First-principles data

1. TaLaNaKO5 in #129: r2SCAN shifted to the HSE06 gap refractive index perpendicular to the c axis at 589 nm 1.87, refractive index for 589 nm light polarised parallel to the c-axis 1.86
2. HfTlCsF6 in #149: r²SCAN electron effective mass m_n* (density of states) 1.7 mₑ, effective conduction band density of states (300 K) 5.8e+19 cm⁻³, E_CB2 − E_CB1 1.52 eV, effective mass of holes 9.5 mₑ, valence-band density-of-states effective mass 12 mₑ, effective valence band density of states (300 K) 1.1e+21 cm⁻³
3. PtPb in P63/mmc: r²SCAN stiffness coefficient c11 137 GPa, stiffness coefficient c12 93.4 GPa, stiffness coefficient c13 72.4 GPa, stiffness coefficient c33 228 GPa, stiffness coefficient c44 36.3 GPa
4. NbScAs in #62: r²SCAN imaginary part of the dielectric constant due to interband transitions at 3 eV 14, imaginary part of the dielectric constant due to interband transitions at 5 eV 8.8
5. Ga3Pd2Zr2 in #12: r²SCAN avg. Bader charge (Zr) 1.57 e, avg. Bader charge (Pd) -1.28 e, avg. Bader charge (Ga) -0.19 e
6. C8H6BrNO3 in #2: r2SCAN+rVV10 mean atomic volume 10.6 Å^3/atom
7. Nb4NiC2S4 in #10: r²SCAN product of resistivity and electron mean free path along the least favourable axis 136 ×10⁻¹⁶ Ω m²
8. Mg2Co5NiB2 in P4/mbm: r²SCAN V_zz at the Mg nucleus 0.56 ×10²¹ V/m², EFG asymmetry (Mg) 0.76, magnitude of the Mg quadrupole coupling constant 2.69 MHz, highest NQR transition frequency for Mg 0.742 MHz, V_zz at the Ni nucleus -3.48 ×10²¹ V/m², EFG asymmetry (Ni) 0.00
9. Ba8In6O17 in C2/m: r²SCAN modulus of elasticity in shear 36.9 GPa, modulus of elasticity in tension 97.0 GPa, Poisson's ratio 0.31, density ρ 6.22 g/cc, K 82.8 GPa, A^U 0.50
10. Al2Ag in #164: r²SCAN Fermi-level density of states 0.24 per eV per atom
11. C7H8ClNO3S in #9: r2SCAN+rVV10 shifted to the HSE06 gap index of refraction at 589 nm for light polarized perpendicular to the ab-plane 1.64, index of refraction along a at a wavelength of 589 nm 1.84, RI at 589 nm (along b) 1.90
12. RuBaK2O4 in #119: r²SCAN V_zz at the Ba nucleus 1.70 ×10²¹ V/m², EFG asymmetry (Ba) 0.00, magnitude of the Ba quadrupole coupling constant 9.72 MHz, highest NQR transition frequency for Ba 4.86 MHz, V_zz at the Ru nucleus 1.23 ×10²¹ V/m², EFG asymmetry (Ru) 0.00